Formula  Symmetry  Case  Method  Remark  Result
CaCu5-type YCu5  P6/mmm  (10-11) surface, ending in YCu2 over Cu and, on the other side, ending in Cu over Cu and Cu  r²SCAN  -  mean specific surface energy 1.64 J/m²; azimuthally averaged mean surface stress (tensile > 0) 1.2 N/m
MnVS4  C2/m  -  r2SCAN+rVV10  -  monolayer total magnetic moment 4.01 μB per formula unit; vertical distance between the top and bottom atoms of a layer 2.74 Å; bulk interlayer spacing 5.56 Å; minimum interlayer atom–atom distance 3.42 Å
β-silicon nitride  -  interstitial oxygen diffusion, 2- charge state  RPA+ on r2SCAN's orbitals  this method missed its lab check  [0 0 1] migration barrier 0.52 eV
h-boron nitride  P6_3/mmc  hydrogen interstitial defect next to nitrogen on the boron site (H_i–N_B)  HSE  the host may rearrange around N_B–H_i(-1)  defect magnetic moment μ in the q = -1 state 0 μB
Ta5GeB2  I4/mcm  (101) surface, ending in half a plane of Ta over Ta and B  r²SCAN  -  work function φ 3.74 eV
Cu2GaAlSe2S2  C2  sulfur vacancy (V_S), in the growth that favours it most  r2SCAN with HSE06 band edges  -  E_f(q = +2, EF = E_VBM) 1.27 eV; E_f(q = +1, EF = E_VBM) 2.59 eV; E_f(q = 0, EF = E_VBM) 1.97 eV; E_f(q = -1, EF = E_VBM) 3.51 eV; E_f(q = -2, EF = E_VBM) 5.39 eV; E_f(q = -3, EF = E_VBM) 7.84 eV
bismuth indium sulfide (Bi3In5S12)  C2/m  sulfur on the bismuth site (S_Bi), site 4i at 0.32 0 0.77, in the growth that favours it most  r2SCAN with HSE06 band edges  -  E_f(q = +1, EF = E_VBM) -0.05 eV; E_f(q = -1, EF = E_VBM) 2.48 eV
GeAsS  Pnna  fluorine at the sulfur position (F_S), in the growth that favours it most  r2SCAN+rVV10 with HSE06 band edges  further charges may be stable  E_f(q = +1, EF = E_VBM) 0.08 eV; E_f(q = 0, EF = E_VBM) 1.57 eV; E_f(q = -1, EF = E_VBM) 2.91 eV
monoclinic ZrO2  P21/c  Ga on Zr's site next to Sr on Zr's site  HSE  -  binding energy of the complex (positive if bound) for Fermi energy at mid-gap 0.13 eV; binding energy of the complex (positive if bound) for Fermi energy at the conduction band edge 0.13 eV
BiSbTe3  P2/m  -  HSE  -  calculated band gap of the monolayer 1.21 eV
Ba3Sb4  Fdd2  (130) surface, ending in 0.5 Ba (out of 3 Ba) over half a plane of Sb, half a plane of Sb and Sb, from the bulk band edges  HSE  -  VBM depth below vacuum 3.84 eV
ordered Sn0.5Ge0.5O2  I4_1md  tin on the germanium site (Sn_Ge), in the growth that favours it most  r2SCAN with HSE06 band edges  -  E_f(q = 0, EF = E_VBM) 0.05 eV
nickel cobalt oxide (Ni2Co3O8)  C2/m  (110) slab, terminated by O over O and Ni  r²SCAN  -  work function φ 6.14 eV
Sr3Al2O6  I4/mmm  (001) surface, ending in O over Sr, from the bulk band edges  r²SCAN  -  conduction band minimum below the vacuum level 1.01 eV
LaPt2Si2  P4/nmm  (001) surface, ending in half a plane of La over Pt and, on the other side, ending in half a plane of La over Si  r²SCAN  -  mean specific surface energy 1.63 J/m²; azimuthally averaged mean surface stress (tensile > 0) 0.6 N/m
Ba2TiS4  P21/m  F on S's site, site 4f at -0.01 0.01 0.72  r2SCAN+rVV10 with HSE06 band edges  further charges may be stable  emission linewidth at 300 K for hole capture by the 0 charge state 0.46 eV